crystal, symmetry, case, method, remark, result
Pb2Sn2SeTe3, R-3m, "neutral interstitial hydrogen atom (H_{i}), 32-atom cell, from the pure elements", GGA-PBEsol, -, formation enthalpy 1.21 eV
ordered Hf0.5Zr0.5Zn2, F-43m, "neutral zinc-on-zirconium antisite defect (ZnZr), 24-atom cell, from the pure elements", DFT-LDA, doubtful: it includes the strain energy of another functional's geometry, formation enthalpy 0.88 eV
KNa2CrO4, I-42m, "(100) facet, 8.6 Å film", HSE, -, ionization potential (IP) 5.42 eV
LiLa2RuO6, P21/c, -, PBEsol+DMFT, not the ground state, max. long-lived d moment (PM state) 2.320 Bohr magnetons; largest instantaneous d-electron local moment 2.644 Bohr magnetons
WGeSi, I4mm, "neutral tungsten vacancy defect (VW) (next to 5 Ge and 5 Si), 36-atom cell", BLYP, -, mean density of states in a window of roughly ±0.4 eV centred on EF 0.234 states/eV per atom
PuCu2Si2, I4/mmm, "(100) facet, 5.9 Å film", GGA-PBEsol, not the ground state, mean density of states in a window of roughly ±0.2 eV centred on EF 1.986 states/eV per atom; DOS spin polarization near EF 78.26 %; largest local magnetic moment (spin contribution) 5.136 Bohr magnetons
Mg2FeO4, I4_1/amd, "neutral oxygen vacancy defect (VO), 28-atom cell, from the pure elements", DFT-LDA, doubtful: it includes the strain energy of another functional's geometry, formation enthalpy 2.78 eV
Ca3Au8Sn3, P-1, "neutral gold-on-tin antisite defect (AuSn) (8-fold site), 28-atom cell", r2SCAN+SOC, -, mean density of states in a window of roughly ±0.4 eV centred on EF 0.369 states/eV per atom
MgZrPtPd, F-43m, "(110) facet, 13.7 Å film", r²SCAN, -, surface energy σ 1.43 J m⁻²
Y2CrMoCSi2, Cm, "manganese dopant on a chromium site (MnCr), 1 in 4", HSE, -, mean density of states in a window of roughly ±0.4 eV centred on EF 0.320 states/eV per atom; DOS spin polarization near EF 1.34 %; total magnetic moment per cell 7.148 Bohr magnetons; largest local magnetic moment (spin contribution) 3.370 Bohr magnetons
Sc2ZrS3, P63/mmc, "neutral Sc vacancy, 36-atom cell", HISS, -, mean density of states in a window of roughly ±0.4 eV centred on EF 0.329 states/eV per atom
ordered Sn0.5Si0.1Ge0.4, Cm, -, optB88-vdW, doubtful: it includes the strain energy of another functional's geometry, "energy of mixing ΔE_mix (reference states: SnGe and SnSi, both in space group Cm) 5.696 meV atom⁻¹"